Within r2SCAN+rVV10, rhombohedral Rb3Y3NpSe8 (rubidium yttrium neptunium selenide) (space group R-3m, rhombohedral) is found to have a sizes of spin moments (with spin-orbit coupling, Np) of 2.90 μB.